{"formula": "rock-salt TlI", "xc": "PET-MAD-S 1.6 (machine-learned potential)", "remark": "doubtful: it includes the strain energy of another functional's geometry", "relative energy E_rel vs. the CsCl-type polymorph [meV/atom]": -11.17}
{"formula": "V₃MnLi₂O₈", "sg": "R3m, No. 160", "xc": "PET-OMat-S (machine-learned potential)", "Hill shear modulus [GPa]": 33.53, "polycrystalline Young's modulus (Hill) [GPa]": 91.56, "elastic stiffness c11 [GPa]": 208.1, "elastic stiffness c12 [GPa]": 116.3, "elastic stiffness c13 [GPa]": 62.25, "elastic stiffness c33 [GPa]": 153.5}
{"formula": "AlGaSb₂", "sg": "R3m, No. 160", "case": "uniaxially strained by -4.5% along [112̄0]", "xc": "GLLB-SC", "remark": "doubtful", "effective mass of electrons [m_0]": 0.18}
{"formula": "Sn₂YKO₆", "sg": "Amm2, No. 38", "xc": "LAK", "E_f [eV per atom]": -2.41}
{"formula": "SrZn2As2", "sg": "P4/nmm", "xc": "DFT-PBEsol", "electronic density of states near the Fermi level (within about 0.2 eV) [states/eV per atom]": 0.256}
{"formula": "Ga₂InBiO₆", "sg": "R3, No. 146", "xc": "DFT-PBE", "hole effective mass (harmonic mean over directions) [m_0]": 2.183}
{"formula": "ZrS₂", "sg": "P3̄m1, No. 164", "xc": "DFT-r2SCAN", "remark": "doubtful: it includes the strain energy of another functional's geometry", "energy relative to the P42/nmc phase [meV/atom]": -220.7}
{"formula": "Bi₂Cs", "sg": "Fd3̄m, No. 227", "xc": "DFT-PBEsol", "average volume per atom [Å³ per atom]": 37.3}
{"formula": "orthorhombic ZnGeN2", "sg": "Pna21", "xc": "DFT (LDA)", "hole effective mass (harmonic mean over directions) [m_0]": 0.493}
{"formula": "Rb2ZnNiCl6", "sg": "P-3m1", "xc": "DFT-HSE06", "maximum spin magnetic moment on a single atom [Bohr magnetons]": 1.648}
{"formula": "NiFe₂", "sg": "Cmcm, No. 63", "xc": "DFT-PBE", "magnetization M [Bohr magnetons per atom]": 1.90}
{"formula": "WMo2Si6", "sg": "C222", "xc": "PET-MAD-S 1.6 (machine-learned potential)", "compression modulus [GPa]": 187}